Simulation summary

compound & symmetry & system & method & remark & result \\
\hline
reaction Ru(dmpd)2* + O* → Ru(CH3C(CH)CHC(CH2)CH3)(dmpd)* + OH* on Ru(10-15) & - & dmpd: 2,4-dimethylpentadienyl & harmonic transition-state theory on RPBE//rev-vdW-DF2 & a much lower path may exist & log10 k$_{fwd}$ (s⁻¹ per site, unit coverages) at 200 °C -3.2; log10 k$_{fwd}$ (s⁻¹ per site, unit coverages) at 300 °C -0.5; log10 k$_{fwd}$ (s⁻¹ per site, unit coverages) at 400 °C 1.4; base-10 logarithm of the per-site reverse rate constant in s⁻¹ at 300 °C and unit coverages -11.4 \\
β-Si3N4(0001) with 6.0 NH2 and 6.0 NH per nm² & - & band of the rock of NH2 bonded to two Si (one mode per cell) at the reacting site after the step N-MoCl4* + NH3 → N-MoCl3(NH2)* + HCl (earlier: MoCl5 binds at N-H and loses Cl as HCl; one surface proton had also moved), 1.5 nm² cell & DFT-PBEsol & not checked against measurements; the product may have lower forms; less sure, as it couples to atoms that were held & IR intensity per cell with the field normal to the surface 1.6 km/mol \\
low-density amorphous structure of InGaZnO$_{4}$ at 5.24 grams per cubic centimetre & - & In atom (with a share of the trapped electrons; neighbours O at 2.11, 2.15, 2.29 and 2.42 Å; nearest metal Zn at 2.61 Å; 2.18 Å from the defect) at an O vacancy holding one H (charge -1; as H on metal; the missing O was bonded to 1 In, 1 Ga and 1 Zn; nearest metals Zn at 1.5 Å, Ga at 1.9 Å, In at 2.2 Å, Zn at 2.7 Å and In at 3.1 Å) & DFT-r2SCAN & not checked against measurements; a learned potential made the glass; metals trap two of the electrons, and in HSE06 such forms are almost never as stable as charge +1; without the cell's charged background, about 0.2 eV higher per unit of positive charge; with the core hole its sign may differ & In 1s binding energy shift in the initial-state approximation, relative to the In mean in the pristine film 0.19 eV; In 1s BE shift (initial state only, same atom, defective minus pristine) -0.40 eV \\
one Cu-for-Si substitution 4.2 Å deep in TaSi$_{2}$(10$\bar{1}$2) with Si termination & - & - & rev-vdW-DF2 & - & height h of Cu above the top atoms of the bare surface -4.10 Å; Δr(Cu) relative to the lattice site 0.07 Å; distance from the copper atom to its nearest silicon neighbor 2.47 Å; distance from the copper atom to its nearest tantalum neighbor 2.67 Å; AIM atomic charge q_Cu -0.33 e; maximum host-atom displacement 0.16 Å \\
pristine freestanding hexagonal SiO$_{2}$ bilayer with one H$_{2}$O molecule on it & - & - & transition-state theory on RPBE-D3(0) on r2SCAN+rVV10 geometries & not checked against measurements; rough, by a factor of ten or more; no tunnelling & log10(k/s⁻¹) for crossing the permeation barrier, per pore, from the gas at 1 bar and 25 °C -2.5; log10(k/s⁻¹) for crossing the permeation barrier, per pore, from the gas at 1 bar and 400 °C 1.6 \\
MoOF$_{3}$ on Mo(110) & - & - & detailed balance with unit sticking on rev-vdW-DF2 & this method missed its lab check on binding energies & log10 of the thermal desorption rate constant k$_{des}$ in s⁻¹ at 200 °C -25.0; log10 of the thermal desorption rate constant k$_{des}$ in s⁻¹ at 300 °C -17.3; log10 of the thermal desorption rate constant k$_{des}$ in s⁻¹ at 400 °C -11.9 \\
the gas-phase reaction NbCl4(NEt2) → NbCl4 + NEt2 & - & - & a collision-limit estimate on CCSD(T)//PBE0-D3(BJ) & not checked against measurements & log10 of the upper limit to the high-pressure-limit rate constant (s⁻¹) at 200 °C -8.6; log10 of the upper limit to the high-pressure-limit rate constant (s⁻¹) at 300 °C -3.7; log10 of the upper limit to the high-pressure-limit rate constant (s⁻¹) at 400 °C -0.2 \\
TaAs & I41md & free-standing 1.76 nm thick (001) film, 12 atomic layers, unlike faces with the top one Ta-terminated & PBEsol on rescaled r2SCAN geometries & - & density of states at the Fermi level 0.431 states/(eV atom) \\
4H-SiC & P6$_{3}$mc & interstitial Ti atom, 4H polytype, charge +1, spin 3/2, about C3v symmetry, nucleus: Si with 4 C at 1.86 to 1.97 Å and 1 Ti at 2.47 Å, 2.47 Å from the atom with the most spin, mean of 3 alike & PBEsol on HSE06 geometries & the isotropic part lacks core polarization & isotropic hyperfine constant a(²⁹Si) 3.05 MHz; ²⁹Si anisotropic HFCC A$_{aniso}$ (A∥ = A$_{iso}$ + 2A_aniso) 0.33 MHz \\
Al3Ta & I4/mmm & interstitial Al, D022 structure & r2SCAN + dilute-defect thermodynamics & not checked against measurements; a host atom left its site as it relaxed; may not be converged with the cell's size & low-temperature effective formation energy at exact stoichiometry 4.04 eV \\
gas-phase reaction Zn(NEtMe)2 + H2O → Zn(NEtMe)(OH) + HNEtMe & - & - & r2SCAN-D4//PBE0-D3(BJ) & not checked against measurements; the saddle lies below the separated products; the reactants first form a complex; the barrier from the reactants' complex may be much higher & single-step enthalpy of the transition state relative to separated reactants at 298 K -37.9 kJ/mol \\
wurtzite GaN co-doped with Ca (4.17% of cation sites) and Ta (2.08% of cation sites) & - & zero pressure, single Ga$_{45}$Ca$_{2}$TaN$_{48}$ SQS realization, uniform (no nucleation or domain walls) switching through the layered hexagonal structure & DFT-r2SCAN & not checked against measurements & ferroelectric switching barrier 432.5 meV per formula unit; total energy change on polarization reversal with the dopant configuration frozen 0.7 meV per formula unit; P$_{s}$ along c (ΔP/2) 130.3 μC/cm2 \\
Al1 Ru1 & Pm$\bar{3}$m & substitutional Ge on the Ru sublattice at an anti-phase boundary on (112), 1/2[11$\bar{1}$] shift, after a sideways translation away from the ideal geometry & DFT-r2SCAN & - & QTAIM charge of Ge in the site adjacent to the fault plane -0.49 e; d$_{NN}$(Ge), site closest to fault plane 2.514 Å; Bader charge of Ge far from the fault -0.88 e; nearest-neighbor distance of Ge far from the fault 2.704 Å; defect relaxation volume away from the fault, in the bulk-like region 3.2 Å^3 \\
the reaction Al(CH3)2Cl2* → Al(CH3)2Cl* + Cl* on Al-terminated γ-TiAl(110) & - & - & rev-vdW-DF2 & this method missed its lab check; no saddle was found on the path & barrier along the proposed path, relative to the adsorbed reactant 0.48 eV \\
polar orthorhombic HfO$_{2}$ with Ti substituting for 25% of the cations & - & fully relaxed, single Hf$_{24}$Ti$_{8}$O$_{64}$ SQS & r2SCAN+rVV10 & - & average effective coordination number of Ti 6.1; mean Ti bond length 2.018 Å; average effective coordination number of Hf 6.7; mean Hf bond length 2.120 Å; average effective coordination number of O 3.3; mean O bond length 2.090 Å \\
TiF4 adsorbed on TiN(111), with a full layer of NH in the places of the next N & - & coverage 1.08 per nm², intact & r2SCAN+rVV10 & an idealized termination & surface preparation energy (distortion to the adsorption geometry) 1.10 eV; deformation energy of the adsorbate 2.61 eV; interaction term of the adsorption energy, with adsorbate and surface in their deformed geometries -4.48 eV; ΔE$_{c}$,nl on adsorption (nonlocal dispersion term) -0.34 eV; adsorption ΔZPE 0.01 eV; highest adsorbate harmonic frequency 667 cm-1 \\